{"compound": "TaMoS3Te", "space_group": "P2/m", "system": "sheet, 1 layer", "method": "r2SCAN+rVV10", "mean NN distance [Å]": 2.471, "thickness t measured between outermost atomic centres [Å]": 3.596, "cell parameter a [Å]": 3.233, "length of lattice vector b [Å]": 5.817}
{"compound": "Nb₅Ir₄Rh intermetallic", "space_group": "P4/mmm", "method": "optB88-vdW", "remark": "doubtful: it includes the strain energy of another functional's geometry", "formation energy [eV atom⁻¹]": -0.5}
{"compound": "Ru₃CoNiAl₅ intermetallic", "space_group": "P4mm", "system": "neutral interstitial nitrogen atom, 40 atoms per supercell", "method": "r2SCAN+rVV10", "density of states within about 0.4 eV of the Fermi energy [states/eV per atom]": 0.423}
{"compound": "cobalt titanium selenide (CoTi₂Se₄)", "space_group": "C2/m", "system": "(001) facet, 10.7 Å slab", "method": "PBEsol", "computed bandgap [eV]": 0.0}